Calculated properties

* Pd3NiSe6 in R3, S replacing Se (site 1 of 2), site fraction 1/24: mBEEF (remark: doubtful) mean density of states in a window of roughly ±0.4 eV centred on E_F 0.472 states/eV per atom
* L1₂-ordered Pt3Ag, Pb replacing Ag, site fraction 1/8: r2SCAN mean density of states in a window of roughly ±0.4 eV centred on E_F 0.821 states/eV per atom
* HfZr2Rh2NiAl3 in Cm, neutral missing Rh atom, 27-atom supercell: r²SCAN+SOC mean density of states in a window of roughly ±0.4 eV centred on E_F 0.555 states/eV per atom
* Pt6Ni5Al in C2/m: PBEsol mean density of states in a window of roughly ±0.4 eV centred on E_F 1.319 states/eV per atom, DOS spin polarization near E_F -31.38 %, largest single-site spin moment (m_max) 0.623 μB
* CaYPd6 in P-6m2, neutral missing Pd atom (site 1 of 2), 24-atom supercell: HISS mean density of states in a window of roughly ±0.4 eV centred on E_F 0.238 states/eV per atom
* Sc4Ga2CN in P-3m1: PBEsol mean density of states in a window of roughly ±0.4 eV centred on E_F 0.563 states/eV per atom
* Ba7Bi3O2 in I4/mmm, neutral Bi vacancy (9-fold site), 24-atom cell: r²SCAN+SOC mean density of states in a window of roughly ±0.4 eV centred on E_F 0.584 states/eV per atom
* TaNb2W4Mo in Pmmm, neutral W-on-Mo antisite, 32-atom cell: r²SCAN+SOC mean density of states in a window of roughly ±0.4 eV centred on E_F 0.506 states/eV per atom
* PtNiGe in P4/nmm, neutral missing Ni atom, 24-atom supercell: AM05+SOC mean density of states in a window of roughly ±0.4 eV centred on E_F 0.244 states/eV per atom
* CsCl-type RhIn in Pm-3m, Ni substituting for Rh, 6.25% Ni: PBEsol mean density of states in a window of roughly ±0.4 eV centred on E_F 0.520 states/eV per atom
* Ba3ScNb2O9 in P-3m1, neutral missing Ba atom (site 2 of 2), 45-atom supercell: PBEsol (remark: doubtful: the average over energy may be far from the value at the Fermi level itself, and can even change the other way) mean density of states in a window of roughly ±0.4 eV centred on E_F 0.147 states/eV per atom
* LaYRh2Ge4 in C2/m, Si replacing Ge (site 2 of 3), site fraction 1/16: PBEsol mean density of states in a window of roughly ±0.4 eV centred on E_F 0.440 states/eV per atom